crystal & symmetry & system & functional & remark & result \\
\hline
alpha-quartz silica & P3$_{2}$21 & $\mathrm{v_{O}}$-$\mathrm{Mg_{Si}}$ complex, charge +1, spin 1/2, about C1 symmetry, nucleus: O with 2 Si at 1.59 to 1.61 Å, 2.56 Å from the atom with the most spin & HSE06 & HSE06, which gave the structure, may spread the hole too far & isotropic part of the ¹⁷O hyperfine tensor -5.68 MHz; A$_{dip}$(¹⁷O) (A∥ = A$_{iso}$ + 2A_dip) -6.22 MHz; e²qQ/h for ¹⁷O -4.99 MHz; asymmetry parameter of the electric-field-gradient (EFG) tensor 0.19; net unpaired spin inside the atomic Voronoi polyhedron 0.031 electrons; N$_{s}$↑ − N$_{s}$↓ in the atom's PAW sphere 0.001 electrons \\
monoclinic zirconia & P2$_{1}$/c & $\mathrm{Cu_{Zr}}$ center, charge +1, spin 1, about C1 symmetry, nucleus: O with 1 Cu at 1.80 Å and 2 Zr at 2.10 to 2.23 Å, 2.6 Å from the atom with the most spin & HSE06 & a lower, rearranged state exists & isotropic part of the ¹⁷O hyperfine tensor -2.52 MHz; A$_{dip}$(¹⁷O) (A∥ = A$_{iso}$ + 2A_dip) -3.89 MHz; e²qQ/h for ¹⁷O -7.96 MHz; asymmetry parameter of the electric-field-gradient (EFG) tensor 0.17; net unpaired spin inside the atomic Voronoi polyhedron 0.038 electrons; N$_{s}$↑ − N$_{s}$↓ in the atom's PAW sphere 0.001 electrons \\
IGZO & P2/m & $\mathrm{v_{Zn}}$-$\mathrm{Si_{Ga}}$ complex, Ga and Zn ordered in rows, charge 0, spin 1/2, about C1 symmetry, nucleus: O with 2 Ga at 1.87 to 2.18 Å and 2 Zn at 2.01 to 2.03 Å, 2.54 Å from the atom with the most spin & HSE06 & this charge is never the stable one & isotropic part of the ¹⁷O hyperfine tensor -12.6 MHz; A$_{dip}$(¹⁷O) (A∥ = A$_{iso}$ + 2A_dip) -13.4 MHz; e²qQ/h for ¹⁷O -2.92 MHz; asymmetry parameter of the electric-field-gradient (EFG) tensor 0.21; net unpaired spin inside the atomic Voronoi polyhedron 0.074 electrons; N$_{s}$↑ − N$_{s}$↓ in the atom's PAW sphere 0.002 electrons \\
bixbyite indium oxide & Ia$\bar{3}$ & $\mathrm{Mg_{In}}$-$\mathrm{F_{O}}$ complex, charge +1, spin 1/2, on the In site with 6 O at a mean 2.18 Å, about C1 symmetry, nucleus: O with 4 In at 2.14 to 2.30 Å, 2.7 Å from the atom with the most spin & DD-PBE0 on HSE06 geometries & - & isotropic part of the ¹⁷O hyperfine tensor -11.8 MHz; A$_{dip}$(¹⁷O) (A∥ = A$_{iso}$ + 2A_dip) -15.2 MHz; e²qQ/h for ¹⁷O -1.36 MHz; net unpaired spin inside the atomic Voronoi polyhedron 0.085 electrons \\
α-alumina & - & $\mathrm{C_{Al}}$ center, charge +3, spin 1, about C1 symmetry, nucleus: O with 3 Al at 1.79 to 1.86 Å, 2.67 Å from the atom with the most spin & DD-PBE0 on HSE06 geometries & - & isotropic part of the ¹⁷O hyperfine tensor -4.39 MHz; A$_{dip}$(¹⁷O) (A∥ = A$_{iso}$ + 2A_dip) -2.59 MHz; e²qQ/h for ¹⁷O 3.76 MHz; net unpaired spin inside the atomic Voronoi polyhedron 0.033 electrons \\
sinoite (disilicon dinitride oxide) & - & $\mathrm{H_{i}}$-$\mathrm{v_{N}}$ complex, charge +1, spin 1/2, about C1 symmetry, nucleus: O with 2 Si at 1.59 to 1.64 Å, 4.62 Å from the atom with the most spin & PBEsol on HSE06 geometries & this charge is never the stable one & isotropic part of the ¹⁷O hyperfine tensor -14.5 MHz; A$_{dip}$(¹⁷O) (A∥ = A$_{iso}$ + 2A_dip) -6.31 MHz; e²qQ/h for ¹⁷O -4.67 MHz; net unpaired spin inside the atomic Voronoi polyhedron 0.037 electrons \\
monoclinic HfO2 & P21/c & Fe on Hf's site, charge +2, spin 3, about C1 symmetry, nucleus: O with 1 Fe at 2.04 Å and 3 Hf at 2.11 to 2.22 Å, 2.04 Å from the atom with the most spin & HSE06 & a lower, rearranged state exists & isotropic part of the ¹⁷O hyperfine tensor -11.5 MHz; A$_{dip}$(¹⁷O) (A∥ = A$_{iso}$ + 2A_dip) -2.97 MHz; e²qQ/h for ¹⁷O -1.82 MHz; asymmetry parameter of the electric-field-gradient (EFG) tensor 0.30; net unpaired spin inside the atomic Voronoi polyhedron 0.124 electrons; N$_{s}$↑ − N$_{s}$↓ in the atom's PAW sphere 0.009 electrons \\
zircon-type hafnium silicate & - & $\mathrm{v_{Hf}}$ center, charge -3, spin 1/2, about Cs symmetry, nucleus: O with 1 Si at 1.63 Å and 2 Hf at 2.11 to 2.31 Å, 2.84 Å from the atom with the most spin, mean of 2 alike & PBEsol on HSE06 geometries & this charge is never the stable one & isotropic part of the ¹⁷O hyperfine tensor -2.59 MHz; A$_{dip}$(¹⁷O) (A∥ = A$_{iso}$ + 2A_dip) -4.20 MHz; e²qQ/h for ¹⁷O 2.64 MHz; net unpaired spin inside the atomic Voronoi polyhedron 0.025 electrons \\
monoclinic gallium oxide & - & $\mathrm{Fe_{Ga}}$ center, charge 0, spin 5/2, on the Ga site with 6 O at a mean 2.00 Å, about Cs symmetry, nucleus: O with 2 Ga at 1.83 Å and 1 Fe at 1.96 Å, 1.96 Å from the atom with the most spin & r2SCAN on HSE06 geometries & in a test radical the isotropic part was over 25% off the all-electron value & isotropic part of the ¹⁷O hyperfine tensor -18.1 MHz; A$_{dip}$(¹⁷O) (A∥ = A$_{iso}$ + 2A_dip) -1.84 MHz \\
HfZrO4 & Pc & vacancy of O, polar orthorhombic phase, Hf and Zr in alternate (001) planes, charge +1, spin 1/2, on the O site with 1 Hf and 2 Zr at a mean 2.11 Å, about C1 symmetry, nucleus: O with 2 Zr at 2.14 to 2.15 Å and 2 Hf at 2.14 to 2.29 Å, 2.15 Å from the atom with the most spin & PBEsol on HSE06 geometries & - & isotropic part of the ¹⁷O hyperfine tensor -13.3 MHz; A$_{dip}$(¹⁷O) (A∥ = A$_{iso}$ + 2A_dip) -2.02 MHz; e²qQ/h for ¹⁷O -1.14 MHz; net unpaired spin inside the atomic Voronoi polyhedron 0.014 electrons \\